Simulation summary

argutite (GeO₂), Hg substitutional on Ge, net spin moment: 2 μB for charge 0, 1 μB for charge -1
functional: HISS
remark: such values missed their lab check
relaxation energy in charge state 0, from the equilibrium geometry of charge state -1: 0.90 eV
mean number of phonons emitted (Huang–Rhys factor) on relaxing in charge state 0 from the charge -1 geometry: 13
energy of the effective phonon mode at charge 0, 1D configuration coordinate for the 0/-1 transition: 63 meV
relaxation energy in charge state -1, from the equilibrium geometry of charge state 0: 0.96 eV
mean number of phonons emitted (Huang–Rhys factor) on relaxing in charge state -1 from the charge 0 geometry: 13
energy of the effective phonon mode at charge -1, 1D configuration coordinate for the 0/-1 transition: 67 meV

anatase TiO2 (space group I41/amd), Cu on Ti's site, net spin 4 μB at charge +1 and 3 μB at charge 0
functional: DD-r2SCAN
remark: the same atoms are lower as another defect; from an extrapolated curve; such values missed their lab check
relaxation energy in charge state +1, from the equilibrium geometry of charge state 0: 1.12 eV
mean number of phonons emitted (Huang–Rhys factor) on relaxing in charge state +1 from the charge 0 geometry: 27

bixbyite In₂O₃, Mg substitutional on In next to a missing In atom, on In bonded to 6 O at 2.18 Å on average and In bonded to 6 O at 2.19 Å on average, magnetization 4 μB per cell at charge +2 and 3 μB per cell at charge +1
functional: DD-r2SCAN
remark: the same atoms are lower as another defect; such values missed their lab check
relaxation energy in charge state +2, from the equilibrium geometry of charge state +1: 1.03 eV
mean number of phonons emitted (Huang–Rhys factor) on relaxing in charge state +2 from the charge +1 geometry: 33
energy of the effective phonon mode at charge +2, 1D configuration coordinate for the +2/+1 transition: 27 meV
relaxation energy in charge state +1, from the equilibrium geometry of charge state +2: 1.15 eV
mean number of phonons emitted (Huang–Rhys factor) on relaxing in charge state +1 from the charge +2 geometry: 34
energy of the effective phonon mode at charge +1, 1D configuration coordinate for the +2/+1 transition: 30 meV

GaN, Ca substitutional on Ga next to a S substitutional on N, net spin moment: 1 μB for charge +1, 0 μB for charge 0
functional: HSE06
remark: such values missed their lab check
relaxation energy in charge state +1, from the equilibrium geometry of charge state 0: 0.45 eV
mean number of phonons emitted (Huang–Rhys factor) on relaxing in charge state +1 from the charge 0 geometry: 12
energy of the effective phonon mode at charge +1, 1D configuration coordinate for the +1/0 transition: 30 meV
relaxation energy in charge state 0, from the equilibrium geometry of charge state +1: 0.62 eV
mean number of phonons emitted (Huang–Rhys factor) on relaxing in charge state 0 from the charge +1 geometry: 16
energy of the effective phonon mode at charge 0, 1D configuration coordinate for the +1/0 transition: 34 meV

rhombohedral AlLaO₃, Sb substitutional on Al, net spin moment: 0 μB for charge +2, 1 μB for charge +1
functional: HISS
remark: one charge is never the lowest (negative U); from an extrapolated curve; such values missed their lab check
relaxation energy in charge state +1, from the equilibrium geometry of charge state +2: 1.83 eV
mean number of phonons emitted (Huang–Rhys factor) on relaxing in charge state +1 from the charge +2 geometry: 26

zinc-blende GeSi, B substitutional on Ge next to a missing Ge atom, alloy with ordered site occupancy, spin-only moment 1 μ_B at charge state 0, 0 μ_B at charge state -1
functional: HSE06
remark: the same atoms are lower as another defect; the spin is unsure; a lower electronic state was found; from an extrapolated curve; such values missed their lab check
relaxation energy in charge state 0, from the equilibrium geometry of charge state -1: 0.37 eV
mean number of phonons emitted (Huang–Rhys factor) on relaxing in charge state 0 from the charge -1 geometry: 25

Ge, P substitutional next to a P substitutional, net spin moment: 1 μB for charge +1, 0 μB for charge 0
functional: r2SCAN
remark: the pair isn't bound at some charges; such values missed their lab check
relaxation energy in charge state +1, from the equilibrium geometry of charge state 0: 0.13 eV
mean number of phonons emitted (Huang–Rhys factor) on relaxing in charge state +1 from the charge 0 geometry: 9.1
energy of the effective phonon mode at charge +1, 1D configuration coordinate for the +1/0 transition: 14 meV
relaxation energy in charge state 0, from the equilibrium geometry of charge state +1: 0.11 eV
mean number of phonons emitted (Huang–Rhys factor) on relaxing in charge state 0 from the charge +1 geometry: 7.7
energy of the effective phonon mode at charge 0, 1D configuration coordinate for the +1/0 transition: 14 meV

AsGa, Ru interstitial defect, net spin moment: 0 μB for charge +2, 1 μB for charge +1
functional: HSE06
remark: such values missed their lab check
relaxation energy in charge state +2, from the equilibrium geometry of charge state +1: 0.20 eV
mean number of phonons emitted (Huang–Rhys factor) on relaxing in charge state +2 from the charge +1 geometry: 14
energy of the effective phonon mode at charge +2, 1D configuration coordinate for the +2/+1 transition: 13 meV
relaxation energy in charge state +1, from the equilibrium geometry of charge state +2: 0.18 eV
mean number of phonons emitted (Huang–Rhys factor) on relaxing in charge state +1 from the charge +2 geometry: 14
energy of the effective phonon mode at charge +1, 1D configuration coordinate for the +2/+1 transition: 12 meV

baddeleyite-type HfO₂, C substitutional on O next to a missing O atom, 4-fold Hf-coordinated O site (mean distance 2.20 Å) and 4-fold Hf-coordinated O site (mean distance 2.20 Å), total magnetic moment 1 μB for q = -1 and 0 μB for q = -2, metastable configuration for q = -1
functional: HISS
remark: such values missed their lab check
relaxation energy in charge state -1, from the equilibrium geometry of charge state -2: 0.97 eV
mean number of phonons emitted (Huang–Rhys factor) on relaxing in charge state -1 from the charge -2 geometry: 29
energy of the effective phonon mode at charge -1, 1D configuration coordinate for the -1/-2 transition: 27 meV
relaxation energy in charge state -2, from the equilibrium geometry of charge state -1: 0.94 eV
mean number of phonons emitted (Huang–Rhys factor) on relaxing in charge state -2 from the charge -1 geometry: 28
energy of the effective phonon mode at charge -2, 1D configuration coordinate for the -1/-2 transition: 27 meV

GaP, Rh substitutional on Ga, net spin moment: 3 μB for charge -1, 2 μB for charge -2
functional: DD-r2SCAN
remark: such values missed their lab check
relaxation energy in charge state -1, from the equilibrium geometry of charge state -2: 0.19 eV
mean number of phonons emitted (Huang–Rhys factor) on relaxing in charge state -1 from the charge -2 geometry: 11
energy of the effective phonon mode at charge -1, 1D configuration coordinate for the -1/-2 transition: 17 meV
relaxation energy in charge state -2, from the equilibrium geometry of charge state -1: 0.19 eV
mean number of phonons emitted (Huang–Rhys factor) on relaxing in charge state -2 from the charge -1 geometry: 11
energy of the effective phonon mode at charge -2, 1D configuration coordinate for the -1/-2 transition: 17 meV

rutile O₂Sn (space group P4₂/mnm), Ir substitutional on Sn, net spin moment: 1 μB for charge +2, 2 μB for charge +1
functional: r2SCAN
remark: one charge would lose its carrier to a band; from an extrapolated curve; such values missed their lab check
relaxation energy in charge state +2, from the equilibrium geometry of charge state +1: 0.55 eV
mean number of phonons emitted (Huang–Rhys factor) on relaxing in charge state +2 from the charge +1 geometry: 10

MgO, C substitutional on O, net spin moment: 0 μB for charge +4, 1 μB for charge +3
functional: HISS
remark: it has rearranged away from the named sites; one charge is never the lowest (negative U); an unsure charge correction; such values missed their lab check
relaxation energy in charge state +4, from the equilibrium geometry of charge state +3: 2.43 eV
mean number of phonons emitted (Huang–Rhys factor) on relaxing in charge state +4 from the charge +3 geometry: 31
energy of the effective phonon mode at charge +4, 1D configuration coordinate for the +4/+3 transition: 78 meV
relaxation energy in charge state +3, from the equilibrium geometry of charge state +4: 3.01 eV
mean number of phonons emitted (Huang–Rhys factor) on relaxing in charge state +3 from the charge +4 geometry: 56
energy of the effective phonon mode at charge +3, 1D configuration coordinate for the +4/+3 transition: 50 meV

cubic CaF₂, La substitutional on Ca, net spin moment: 0 μB for charge +1, 1 μB for charge 0
functional: HSE06
remark: from an extrapolated curve; such values missed their lab check
relaxation energy in charge state 0, from the equilibrium geometry of charge state +1: 1.43 eV
mean number of phonons emitted (Huang–Rhys factor) on relaxing in charge state 0 from the charge +1 geometry: 34

alpha-quartz O₂Si, Al substitutional on Si next to a C substitutional on Si, net spin moment: 2 μB for charge +1, 1 μB for charge 0
functional: r2SCAN
remark: from an extrapolated curve; such values missed their lab check
relaxation energy in charge state +1, from the equilibrium geometry of charge state 0: 0.54 eV
mean number of phonons emitted (Huang–Rhys factor) on relaxing in charge state +1 from the charge 0 geometry: 9.5

hexagonal La₂O₃, C substitutional on O, net magnetization 0 μB (q = +6), 1 μB (q = +5), metastable geometry for q = +5
functional: HISS
remark: it has rearranged away from the named sites; one charge is never the lowest (negative U); an unsure charge correction; such values missed their lab check
relaxation energy in charge state +6, from the equilibrium geometry of charge state +5: 1.20 eV
relaxation energy in charge state +5, from the equilibrium geometry of charge state +6: 1.24 eV

beta-Si3N4 (space group P63/m), Mg on Si's site next to interstitial H, net spin 1 μB at charge -2 and 0 μB at charge -3
functional: HISS
remark: one charge is never the lowest (negative U); it has rearranged away from the named sites; the pair isn't bound at some charges; such values missed their lab check
relaxation energy in charge state -2, from the equilibrium geometry of charge state -3: 2.32 eV
relaxation energy in charge state -3, from the equilibrium geometry of charge state -2: 1.90 eV

4H-CSi, B substitutional on C next to a missing Si atom, on a hexagonal C lattice site and a quasi-cubic Si lattice site, total spin moment 1 μB in the -2 charge state and 0 μB in the -3 charge state
functional: HISS
remark: the same atoms are lower as another defect; such values missed their lab check
relaxation energy in charge state -2, from the equilibrium geometry of charge state -3: 0.41 eV
mean number of phonons emitted (Huang–Rhys factor) on relaxing in charge state -2 from the charge -3 geometry: 5.6
energy of the effective phonon mode at charge -2, 1D configuration coordinate for the -2/-3 transition: 66 meV
relaxation energy in charge state -3, from the equilibrium geometry of charge state -2: 0.42 eV
mean number of phonons emitted (Huang–Rhys factor) on relaxing in charge state -3 from the charge -2 geometry: 5.6
energy of the effective phonon mode at charge -3, 1D configuration coordinate for the -2/-3 transition: 69 meV

OZn, P substitutional on O, net spin moment: 1 μB for charge +4, 0 μB for charge +3
functional: DD-r2SCAN
remark: it has rearranged away from the named sites; one charge is never the lowest (negative U); the same atoms are lower as another defect; an unsure charge correction; such values missed their lab check
relaxation energy in charge state +4, from the equilibrium geometry of charge state +3: 1.16 eV
relaxation energy in charge state +3, from the equilibrium geometry of charge state +4: 1.17 eV

GaInO₄Zn (space group P2/m), Mg substitutional on Zn next to a F interstitial defect, cation-ordered structure, total magnetic moment 1 μB for q = 0 and 0 μB for q = -1
functional: HISS
remark: the same atoms are lower as another defect; such values missed their lab check
relaxation energy in charge state 0, from the equilibrium geometry of charge state -1: 1.40 eV
mean number of phonons emitted (Huang–Rhys factor) on relaxing in charge state 0 from the charge -1 geometry: 56
energy of the effective phonon mode at charge 0, 1D configuration coordinate for the 0/-1 transition: 22 meV
relaxation energy in charge state -1, from the equilibrium geometry of charge state 0: 1.93 eV
mean number of phonons emitted (Huang–Rhys factor) on relaxing in charge state -1 from the charge 0 geometry: 52
energy of the effective phonon mode at charge -1, 1D configuration coordinate for the 0/-1 transition: 35 meV

2H-MoS₂, Ti substitutional on Mo, net spin moment: 1 μB for charge -1, 0 μB for charge -2
functional: HISS
remark: an unsure charge correction; such values missed their lab check
relaxation energy in charge state -1, from the equilibrium geometry of charge state -2: 0.03 eV
mean number of phonons emitted (Huang–Rhys factor) on relaxing in charge state -1 from the charge -2 geometry: 1.2
energy of the effective phonon mode at charge -1, 1D configuration coordinate for the -1/-2 transition: 26 meV
relaxation energy in charge state -2, from the equilibrium geometry of charge state -1: 0.05 eV
mean number of phonons emitted (Huang–Rhys factor) on relaxing in charge state -2 from the charge -1 geometry: 1.6
energy of the effective phonon mode at charge -2, 1D configuration coordinate for the -1/-2 transition: 28 meV

zinc-blende BN, B self-interstitial, net magnetization 0 μB (q = +1), 1 μB (q = 0), metastable geometry for q = 0
functional: r2SCAN
remark: such values missed their lab check
relaxation energy in charge state +1, from the equilibrium geometry of charge state 0: 0.84 eV
mean number of phonons emitted (Huang–Rhys factor) on relaxing in charge state +1 from the charge 0 geometry: 8.7
energy of the effective phonon mode at charge +1, 1D configuration coordinate for the +1/0 transition: 88 meV
relaxation energy in charge state 0, from the equilibrium geometry of charge state +1: 0.52 eV
mean number of phonons emitted (Huang–Rhys factor) on relaxing in charge state 0 from the charge +1 geometry: 5.8
energy of the effective phonon mode at charge 0, 1D configuration coordinate for the +1/0 transition: 76 meV

AlN, Sr substitutional on Al, net magnetization 3 μB (q = +2), 2 μB (q = +1), metastable geometry for q = +1
functional: HSE06
remark: the spin is unsure; such values missed their lab check
relaxation energy in charge state +2, from the equilibrium geometry of charge state +1: 0.69 eV
mean number of phonons emitted (Huang–Rhys factor) on relaxing in charge state +2 from the charge +1 geometry: 16
energy of the effective phonon mode at charge +2, 1D configuration coordinate for the +2/+1 transition: 36 meV
relaxation energy in charge state +1, from the equilibrium geometry of charge state +2: 0.62 eV
mean number of phonons emitted (Huang–Rhys factor) on relaxing in charge state +1 from the charge +2 geometry: 13
energy of the effective phonon mode at charge +1, 1D configuration coordinate for the +2/+1 transition: 38 meV

beta-Ga2O3 (space group C2/m), N on O's site next to a vacancy of O, on the O site with 4 Ga neighbours at a mean 2.01 Å and the O site with 3 Ga neighbours at a mean 1.87 Å, net spin 1 μB at charge +2 and 0 μB at charge +1, in a metastable form at charge +1
functional: r2SCAN
remark: such values missed their lab check
relaxation energy in charge state +2, from the equilibrium geometry of charge state +1: 1.01 eV
mean number of phonons emitted (Huang–Rhys factor) on relaxing in charge state +2 from the charge +1 geometry: 23
energy of the effective phonon mode at charge +2, 1D configuration coordinate for the +2/+1 transition: 37 meV
relaxation energy in charge state +1, from the equilibrium geometry of charge state +2: 1.03 eV
mean number of phonons emitted (Huang–Rhys factor) on relaxing in charge state +1 from the charge +2 geometry: 23
energy of the effective phonon mode at charge +1, 1D configuration coordinate for the +2/+1 transition: 39 meV

bromellite (BeO), F substitutional on O, net spin moment: 1 μB for charge 0, 0 μB for charge -1
functional: HSE06
remark: one charge is never the lowest (negative U); such values missed their lab check
relaxation energy in charge state 0, from the equilibrium geometry of charge state -1: 2.46 eV
mean number of phonons emitted (Huang–Rhys factor) on relaxing in charge state 0 from the charge -1 geometry: 39
energy of the effective phonon mode at charge 0, 1D configuration coordinate for the 0/-1 transition: 58 meV
relaxation energy in charge state -1, from the equilibrium geometry of charge state 0: 2.29 eV
mean number of phonons emitted (Huang–Rhys factor) on relaxing in charge state -1 from the charge 0 geometry: 31
energy of the effective phonon mode at charge -1, 1D configuration coordinate for the 0/-1 transition: 69 meV

AlAs, missing As atom, net spin moment: 1 μB for charge +2, 0 μB for charge +1
functional: HSE06
remark: one charge is never the lowest (negative U); from an extrapolated curve; such values missed their lab check
relaxation energy in charge state +2, from the equilibrium geometry of charge state +1: 0.71 eV
mean number of phonons emitted (Huang–Rhys factor) on relaxing in charge state +2 from the charge +1 geometry: 43

GaSb, Ga-on-Sb antisite, net spin moment: 1 μB for charge -1, 0 μB for charge -2
functional: HISS
remark: from an extrapolated curve; such values missed their lab check
relaxation energy in charge state -1, from the equilibrium geometry of charge state -2: 0.11 eV
mean number of phonons emitted (Huang–Rhys factor) on relaxing in charge state -1 from the charge -2 geometry: 8.4

C (space group Fd-3m), Cl on C's site, net spin 3 μB at charge 0 and 2 μB at charge -1
functional: HSE06
remark: the spin is unsure; such values missed their lab check
relaxation energy in charge state 0, from the equilibrium geometry of charge state -1: 0.44 eV
mean number of phonons emitted (Huang–Rhys factor) on relaxing in charge state 0 from the charge -1 geometry: 8.1
energy of the effective phonon mode at charge 0, 1D configuration coordinate for the 0/-1 transition: 55 meV
relaxation energy in charge state -1, from the equilibrium geometry of charge state 0: 0.46 eV
mean number of phonons emitted (Huang–Rhys factor) on relaxing in charge state -1 from the charge 0 geometry: 7.5
energy of the effective phonon mode at charge -1, 1D configuration coordinate for the 0/-1 transition: 61 meV

HfZrO4 (space group Pc), Sc on Hf's site next to interstitial H, net spin 0 μB at charge 0 and 1 μB at charge -1
functional: DD-r2SCAN
remark: one charge is never the lowest (negative U); from an extrapolated curve; such values missed their lab check
relaxation energy in charge state -1, from the equilibrium geometry of charge state 0: 0.94 eV
mean number of phonons emitted (Huang–Rhys factor) on relaxing in charge state -1 from the charge 0 geometry: 18

diamond cubic Si (space group Fd-3m), As on Si's site next to interstitial Ni, net spin 0 μB at charge +1 and 1 μB at charge 0
functional: r2SCAN
remark: the pair isn't bound at some charges; depends on the cell's size; such values missed their lab check
relaxation energy in charge state +1, from the equilibrium geometry of charge state 0: 0.01 eV
mean number of phonons emitted (Huang–Rhys factor) on relaxing in charge state +1 from the charge 0 geometry: 0.67
energy of the effective phonon mode at charge +1, 1D configuration coordinate for the +1/0 transition: 18 meV
relaxation energy in charge state 0, from the equilibrium geometry of charge state +1: 0.01 eV
mean number of phonons emitted (Huang–Rhys factor) on relaxing in charge state 0 from the charge +1 geometry: 0.65
energy of the effective phonon mode at charge 0, 1D configuration coordinate for the +1/0 transition: 17 meV

monoclinic ZrO2 (space group P21/c), C on O's site, on the O site with 3 Zr neighbours at a mean 2.09 Å, net spin 0 μB at charge +4 and 1 μB at charge +3
functional: HSE06
remark: it has rearranged away from the named sites; such values missed their lab check
relaxation energy in charge state +4, from the equilibrium geometry of charge state +3: 1.27 eV
mean number of phonons emitted (Huang–Rhys factor) on relaxing in charge state +4 from the charge +3 geometry: 28
energy of the effective phonon mode at charge +4, 1D configuration coordinate for the +4/+3 transition: 40 meV
relaxation energy in charge state +3, from the equilibrium geometry of charge state +4: 1.22 eV
mean number of phonons emitted (Huang–Rhys factor) on relaxing in charge state +3 from the charge +4 geometry: 27
energy of the effective phonon mode at charge +3, 1D configuration coordinate for the +4/+3 transition: 39 meV

zircon-type HfO₄Si, N substitutional on O, net spin moment: 0 μB for charge +1, 1 μB for charge 0
functional: HSE06
remark: one charge is never the lowest (negative U); the same atoms are lower as another defect; the spin is unsure; a lower electronic state was found; such values missed their lab check
relaxation energy in charge state +1, from the equilibrium geometry of charge state 0: 2.07 eV
relaxation energy in charge state 0, from the equilibrium geometry of charge state +1: 4.91 eV

cubic O₃Y₂, Zn substitutional on Y, at the Y site with 6 O neighbors (average distance 2.28 Å), spin moment 0 μB in the -1 charge state and 1 μB in the -2 charge state
functional: DD-r2SCAN
remark: it has rearranged away from the named sites; one charge is never the lowest (negative U); from an extrapolated curve; such values missed their lab check
relaxation energy in charge state -2, from the equilibrium geometry of charge state -1: 1.63 eV